Computed values

Formula & Case & Theory & Remark & Result \\
\hline
interstitial N near the interface of amorphous Al2O3 on amorphous InGaZn4O7 & 1.7 Å into the amorphous InGaZn4O7 from interface 1, bonded to 1 Al + 2 O at charge +3, bonded to 1 O + 3 Zn at charge -1 & HSE06 hybrid DFT & one site in one model; not converged with the cell's size; its depth differs with its charge; this method missed its lab check; includes rebonding & optical (vertical) transition level ε$_{opt}$(+3→+2) with respect to the valence band maximum of amorphous InGaZn$_4$O$_7$ 2.78 eV; Franck-Condon relaxation energy in charge state +2 after the vertical transition from +3 1.54 eV; mass-weighted atomic displacement on charge capture or emission, ΔQ (+3/+2) 7.0 amu^½ Å \\
interstitial indium near the interface between amorphous HfO$_2$ and the underlying amorphous InGaZn$_4$O$_7$ & 6.0 Å into the amorphous HfO2 from interface 1, bonded to 6 O at charge +3, bonded to 1 Hf + 3 O at charge +1 & HSE06 hybrid DFT & one site in one model; one charge is only metastable; not converged with the cell's size; this method missed its lab check; includes rebonding & optical (vertical) transition level ε$_{opt}$(+1→+2) with respect to the valence band maximum of amorphous InGaZn$_4$O$_7$ 1.74 eV; Franck-Condon relaxation energy in charge state +2 after the vertical transition from +1 1.61 eV; mass-weighted atomic displacement on charge capture or emission, ΔQ (+2/+1) 14.6 amu^½ Å \\